Simulation summary

adsorbed CH2CH on Si-terminated C54-TiSi2(111) was studied in rev-vdW-DF2, where its shortest bond from adsorbate C to surface Si equals 1.81 Å, its shortest bond from adsorbate C to surface Ti equals 2.24 Å, its longest C-H bond length within the adsorbate equals 1.11 Å and its C-C bond length within the adsorbate equals 1.47 Å.
filled beta-Mn-type Ni2Mo3N (r2SCAN-relaxed structure) was studied in r²SCAN + Boltzmann transport with a constant mean free path (remark: not checked against measurements), where its transverse orbital magnetoresistance Δρ/ρ (averaged over three axes, with field times mean free path at 100 T nm) equals 2.6 %, its transverse orbital magnetoresistance Δρ/ρ (averaged over three axes, with field times mean free path at 1000 T nm) equals 65 %, its longitudinal orbital magnetoresistance Δρ/ρ (averaged over three axes, with field times mean free path at 100 T nm) equals 1.6 % and its longitudinal orbital magnetoresistance Δρ/ρ (averaged over three axes, with field times mean free path at 1000 T nm) equals 23 %.